bixbyite indium oxide, nearest-neighbor V(In)–W(In) pair, charge +1, spin 1/2, on the In site with 6 O at a mean 2.18 Å and the In site with 6 O at a mean 2.19 Å, about C1 symmetry, nucleus: In with 6 O at 2.11 to 2.22 Å, 2.16 Å from the atom with the most spin by HSE06 (remark: this charge is never the stable one; the isotropic part lacks core polarization) -> principal ¹¹⁵In hyperfine value (smallest in size) -120 MHz, principal ¹¹⁵In hyperfine value (middle in size) -123 MHz, principal ¹¹⁵In hyperfine value (largest in size) -128 MHz
zincblende indium phosphide (space group F-43m, No. 216), Ga(P), charge -1, spin 1/2, about C1 symmetry, nucleus: In with 1 Ga at 2.55 Å and 3 P at 2.57 to 2.62 Å, 2.55 Å from the atom with the most spin by HSE06 (remark: the isotropic part lacks core polarization) -> principal ¹¹⁵In hyperfine value (smallest in size) 187 MHz, principal ¹¹⁵In hyperfine value (middle in size) 195 MHz, principal ¹¹⁵In hyperfine value (largest in size) 263 MHz
hexagonal gallium nitride, nearest-neighbor In(Ga)–Ca(Ga) pair, charge +1, spin 1, about Cs symmetry, nucleus: In with 4 N at 2.08 to 2.12 Å, part of the defect, 4.83 Å from the atom with the most spin by HSE06 (remark: the isotropic part lacks core polarization) -> principal ¹¹⁵In hyperfine value (smallest in size) -3.22 MHz, principal ¹¹⁵In hyperfine value (middle in size) -3.84 MHz, principal ¹¹⁵In hyperfine value (largest in size) -3.96 MHz